Computed values

Calculations on ordered Si0.25Ge0.75O2 [P-4, No. 81] with r2SCAN yield a D_calc of 3.316 g/cm³, a ⟨dNN⟩ of 1.692 Å, a lattice constant a of 4.988 Å, a c lattice constant of 7.526 Å, an average distance between Si and its 4 nearest neighbours of 1.625 Å and an average distance between Ge and its 4 nearest neighbours of 1.740 Å.

Calculations on RhCuAl2 [P63mc] with r2SCAN yield a D_calc of 6.412 g/cm³, a ⟨dNN⟩ of 2.485 Å, a lattice constant a of 4.121 Å, a c lattice constant of 7.761 Å and an average Rh-site bond length (11 nearest neighbors) of 2.611 Å.